DFT results

Compound & Symmetry & Functional & Remark & Result \\
\hline
Ti$_2$AlN (0001)/Ag$_2$SiO$_3$ (010) & - & r2SCAN+rVV10 & - & shortest distance across 2.04 Å; interface dipole -0.343 eV \\
Nb$_3$Si$_2$ (110)/Bi$_2$O$_2$Te (103) & - & r2SCAN+rVV10 & - & shortest distance across 1.67 Å; interface dipole 0.556 eV \\
AlInP$_2$ (100) [zincblende (110)]/SrTiO$_3$ (100), lattice match 4 & - & r2SCAN+rVV10 with HSE06 band edges & - & valence offset (film less substrate) 2.40 eV; conduction offset (film less substrate) 1.25 eV \\
Fe5SiB2 & I4/mcm & r2SCAN & - & bulk modulus 205 GPa \\
ScF$_3$ (110)/CuInSe$_2$ (110) & - & r2SCAN+rVV10 & - & work of separation 0.818 J/m²; shortest distance across 2.18 Å; interface dipole 1.56 eV \\
P63/mmc NiAs(10-10) on Fm-3m Cu(110), fit 2 & - & r2SCAN+rVV10 & - & work of separation 2.44 J/m²; shortest distance across 2.33 Å; contact potential 0.557 eV \\
cubic NbN (100)/GaAs (110) & - & r2SCAN+rVV10 & - & shortest distance across 2.65 Å; interface dipole -1.83 eV \\
Lu$_2$WO$_6$ (001)/MgTiO$_3$ (10$\bar{1}$4) & - & r2SCAN+rVV10 with HSE06 band edges & - & valence offset (film less substrate) -0.0192 eV; conduction offset (film less substrate) -0.543 eV \\
P63/mmc Nb2AlC(0001) on P-4m2 Ga2AsP(112) [zincblende (110)] & - & r2SCAN+rVV10 & this method failed a lab check: work of separation & work of separation 3.28 J/m² \\
Al0.4375Ga0.5625As0.625Sb0.375/In0.625Al0.375As on InP(001) & - & HSE06 + spin-orbit coupling & - & electron barrier from the first layer into the second -0.462 eV; hole barrier from the first layer into the second 0.338 eV; calculated first layer's gap 1.27 eV; calculated second layer's gap 1.15 eV \\
Ia-3 Y2O3(110) on Fm-3m SnTe(110) & - & r2SCAN+rVV10 with HSE06 band edges & - & valence offset (film less substrate) -3.48 eV; conduction offset (film less substrate) 1.94 eV \\
MgAl$_2$O$_4$ (100)/BaO (100) & - & r2SCAN+rVV10 with HSE06 band edges & - & valence offset (film less substrate) -2.02 eV; conduction offset (film less substrate) 2.02 eV \\
interface between amorphous Al$_{0.5}$Be$_{0.5}$O$_{1.07}$N$_{0.12}$ and GaN & - & r2SCAN with hybrid band edges & a learned potential made the glass & hole barrier 1.38 eV \\
InAlP$_2$ (110)–Cu interface & - & r2SCAN & - & interface energy 1.03 J/m² \\
Mg$_2$Si (110)/SnO$_2$ (110) & - & r2SCAN+rVV10 & - & work of separation 1.83 J/m²; shortest distance across 1.78 Å; interface dipole -1.42 eV \\
F-43m BeSe(110) on P42/mnm GeO2(110), fit 2 & - & r2SCAN+rVV10 & - & work of separation 0.369 J/m²; shortest distance across 1.57 Å; interface dipole -0.0348 eV \\